With ωB97M-V//PBE0-D3(BJ), we obtain for the gas-phase reaction CoCl2 → CoCl + Cl a bond dissociation enthalpy (BDE) at 298 K of 410.1 kJ/mol, a ΔG_rxn at 298 K and 1 bar of 374 kJ/mol, a ΔG_rxn at 500 K and 1 bar of 348 kJ/mol and a ΔG_rxn at 700 K and 1 bar of 322 kJ/mol.
Calculations on the gas-phase reaction SnF4(NH3) → SnF4 + NH3 with CCSD(T)//PBE0-D3(BJ) (remark: not checked against measurements) yield a bond dissociation enthalpy (BDE) at 298 K of 112.7 kJ/mol.
Calculations on the gas-phase reaction Al(nBu)Cl2 → AlCl2 + nBu with PBE0-D3(BJ) (remark: not checked against measurements) yield a bond dissociation enthalpy (BDE) at 298 K of 323.0 kJ/mol and a reaction entropy at a temperature of 298 K and a pressure of 1 bar of 195 J/(mol K).
With PBE0-D3(BJ), we obtain for the gas-phase reaction Ti(NMe2)3(OEt) → Ti(NMe2)3 + OEt (remark: not checked against measurements) a bond dissociation enthalpy (BDE) at 298 K of 417.3 kJ/mol and a reaction entropy at a temperature of 298 K and a pressure of 1 bar of 181 J/(mol K).
Calculations on the gas-phase reaction P(OH) → P + OH with ωB97M-V//PBE0-D3(BJ) (remark: not checked against measurements) yield a bond dissociation enthalpy (BDE) at 298 K of 373.8 kJ/mol, a ΔG_rxn at 298 K and 1 bar of 343 kJ/mol, a ΔG_rxn at 500 K and 1 bar of 321 kJ/mol and a ΔG_rxn at 700 K and 1 bar of 299 kJ/mol.
Calculations on the gas-phase reaction GaMe3(SMe2) → GaMe3 + Me2S with ωB97M-V//PBE0-D3(BJ) (remark: this method missed its lab check) yield a bond dissociation enthalpy (BDE) at 298 K of 53.6 kJ/mol, a ΔG_rxn at 298 K and 1 bar of 8 kJ/mol, a ΔG_rxn at 500 K and 1 bar of -23 kJ/mol and a ΔG_rxn at 700 K and 1 bar of -52 kJ/mol.
With ωB97M-V//PBE0-D3(BJ), we obtain for the gas-phase reaction YHCl2 → YCl2 + H (remark: not checked against measurements) a bond dissociation enthalpy (BDE) at 298 K of 302.8 kJ/mol, a ΔG_rxn at 298 K and 1 bar of 272 kJ/mol, a ΔG_rxn at 500 K and 1 bar of 251 kJ/mol and a ΔG_rxn at 700 K and 1 bar of 229 kJ/mol.
Calculations on the gas-phase reaction SeMe(SMe) → SeMe + SMe with ωB97M-V//PBE0-D3(BJ) (remark: not checked against measurements) yield a bond dissociation enthalpy (BDE) at 298 K of 227.8 kJ/mol, a ΔG_rxn at 298 K and 1 bar of 184 kJ/mol, a ΔG_rxn at 500 K and 1 bar of 154 kJ/mol and a ΔG_rxn at 700 K and 1 bar of 123 kJ/mol.